Simulation summary

Q: What does rVV10 give for monoclinic PtHfSe4 in P2/m, #10 (remark: doubtful: it includes the strain energy of another functional's geometry)?
A: The formation energy is -0.7 eV/atom.

Task: estimate the PET-MAD-S 1.6 (machine-learned potential) result for hexagonal RuTiC in P-62m, #189.
Answer: lowest optical phonon at the zone centre (negative if imaginary) 131.9 cm⁻¹

Task: estimate the GFN1-xTB (tight binding) result for monoclinic ordered W0.25Mo0.75S1.25Se0.75 in Pm, #6 (+3% uniaxial strain along [010], other dimensions held) (remark: doubtful: it relaxed to a cell whose proportions differ from the given one's by over 8%).
Answer: energy relative to the unstrained cell 7.339 meV/atom and uniaxial stress, positive in tension 4.122 GPa

Q: What does SCAN give for hexagonal ordered InGa0.5Al0.5O3 in P-6m2, #187?
A: The calculated smallest direct gap is 2.405 eV.